Simulation summary

According to PET-OMAD-S (machine-learned potential), CsBeSb (P-6m2) has a bulk modulus of 30 GPa.
According to rVV10, Pb2In2STe4 (R3m, no. 160) has a bulk modulus of 35 GPa.
At the SevenNet-0 (machine-learned potential) level, ScTiW4 (F-43m, no. 216) shows a bulk modulus of 202 GPa.
At the MACE-MPA-0 (machine-learned potential) level, NaSr2InI5Br (P1, no. 1) shows a bulk modulus of 15 GPa.
According to PBEsol, Sr2ZrAlO6 (Fm-3m, no. 225) has a bulk modulus of 162 GPa.
According to HSE06, CaZnAgIn (F-43m, no. 216) has a bulk modulus of 52 GPa.
At the PBEsol level, Sn2Cd2SeTe3 (Pm, no. 6) shows a bulk modulus of 35 GPa.
According to LDA, Pb3SnSeTe3 (P4/mmm, no. 123) has a bulk modulus of 51 GPa.
According to HSE03, KNa2P (Pmmn, no. 59) has a bulk modulus of 18 GPa.
According to HSEsol, InAuSn (F-43m, no. 216) has a bulk modulus of 79 GPa.
At the PET-OMAD-S (machine-learned potential) level, ScGaAl2N4 (Cmmm, no. 65) shows a bulk modulus of 246 GPa.
According to PBEsol, Mg2Hf5Zr3Zn2 (Imm2, no. 44) has a bulk modulus of 87 GPa.
According to HSE06, YSc2Al6 (P6/mmm, no. 191) has a bulk modulus of 83 GPa.
According to r2SCAN, CdP2 (Pna21) has a bulk modulus of 63 GPa.
According to PBEsol, CsAlC2O6 (R-3) has a bulk modulus of 64 GPa.
At the MACE-MPA-0 (machine-learned potential) level, BaMgZn2Al2 (P-3m1, no. 164) shows a bulk modulus of 42 GPa.
At the PET-MAD-S 1.6 (machine-learned potential) level, BaMg2CdGa (I4mm, no. 107) shows a bulk modulus of 34 GPa.
At the MACE-MPA-0+D3(BJ) (machine-learned potential) level, GdAgTe2 (P-421m, no. 113) shows a bulk modulus of 43 GPa.
At the PET-OMat-S (machine-learned potential) level, Mo6As5P (P-62m, no. 189) shows a bulk modulus of 185 GPa.
At the HSE06 level, TiTaCoAl5 (P4/mmm, no. 123) (remark: not the ground state) shows a bulk modulus of 125 GPa.
At the PBEsol level, Mn4Pt4BiSb3 (P-43m, no. 215) shows a bulk modulus of 121 GPa.
According to MACE-MPA-0 (machine-learned potential), LiZn2InSe4 (I-42m, no. 121) has a bulk modulus of 43 GPa.
According to PBEsol, ZrTi2CuO (I4/mcm) has a bulk modulus of 168 GPa.
According to LDA, CsCP (R3m) has a bulk modulus of 12 GPa.